DFT results

We ran HSE06 hybrid DFT on interstitial H (charge 0; as H on metal; nearest metals Ga at 1.9 Å, In at 2.4 Å, In at 2.5 Å, In at 2.6 Å and Ga at 2.9 Å) in amorphous indium gallium zinc oxide with an atomic ratio of In:Ga:Zn = 3:2:1 (remark: not checked against measurements; a learned potential made the glass) and found that its energy relative to the mean of the two neighbouring charge states (positive if this form is never stable, counting only the hydride at -1) is 2.31 eV.
We ran HSE06 hybrid DFT on an O vacancy holding one H (charge 0; as H on metal; the missing O was bonded to 1 Ga and 3 Zn; nearest metals Zn at 1.6 Å, Ga at 1.9 Å, Zn at 2.3 Å, Zn at 2.3 Å and Ga at 3.2 Å) in amorphous ternary oxide containing gallium and zinc in a mole ratio of 1 to 5 (remark: not checked against measurements; a learned potential made the glass; it may ionize in a larger cell) and found that its energy relative to the mean of the two neighbouring charge states (positive if this form is never stable) is 0.63 eV.
When an O vacancy (charge +1; the missing O was bonded to 1 In and 2 Ga; nearest metals In at 2.1 Å, Ga at 2.2 Å, Ga at 2.4 Å, Ga at 2.8 Å and Ga at 2.8 Å) in amorphous In-Ga oxide (In:Ga = 1:5) is calculated with HSE06 hybrid DFT (remark: not checked against measurements; a learned potential made the glass), the energy relative to the mean of the two neighbouring charge states (positive if this form is never stable) is 0.17 eV.
We ran HSE06 hybrid DFT on interstitial H (charge 0; as H on metal; nearest metals Zn at 1.7 Å, In at 2.4 Å, Zn at 3.0 Å, In at 3.2 Å and Zn at 3.2 Å) in amorphous indium gallium zinc oxide with an atomic ratio of In:Ga:Zn = 4:2:3 (remark: not checked against measurements; a learned potential made the glass; the structure isn't a minimum in HSE06) and found that its energy relative to the mean of the two neighbouring charge states (positive if this form is never stable, counting only the hydride at -1) is 2.01 eV.
We ran HSE06 hybrid DFT on an O vacancy with one H 2.0 Å away (charge 0; as H on metal; the missing O was bonded to 1 In, 1 Ga and 1 Zn; the metals nearest to the vacant site are Ga at 1.7 Å, In at 2.3 Å, Zn at 2.6 Å, Zn at 2.9 Å and Ga at 3.4 Å) in amorphous In-Ga-Zn oxide (In:Ga:Zn = 2:1:1) (remark: not checked against measurements; a learned potential made the glass) and found that its energy relative to the mean of the two neighbouring charge states (positive if this form is never stable) is 1.14 eV.